First-principles data

ferroelectric LiNbO3 [No. 161], K at an interstitial site by HSE06 (remark: the guest may have taken a host atom's site) -> distance from the K atom to its nearest neighbour, O (charge +1) 2.31 Å, distance from the K atom to its nearest neighbour, O (charge 0) 2.31 Å